| compound | case | theory | remark | log10 of the ratio of the uptake rate on W(110) to that on Si₃N₄ at 150 °C |
|---|---|---|---|---|
| bare W(110) versus amorphous Si₃N₄ with 4.3 NH₂ and 4.3 NH per nm² | initial uptake of bis(cyclopentadienyl)dimethylhafnium after the inhibitor acetylacetone (enol) (100 Pa; a layer with a one-molecule gap in each cell wherever it stays), 10 Pa precursor partial pressure | transition-state theory on optB88-vdW//r²SCAN+rVV10 (no better than guessing on published processes) | r2SCAN+rVV10 missed its lab check on sticking probabilities; first steps on ideal surfaces, not a film's selectivity; one patch of a glass that a learned potential made; the slab has a lower form; this approach missed its lab check on selectivity; uptake on W(110) is rough | 28.1 |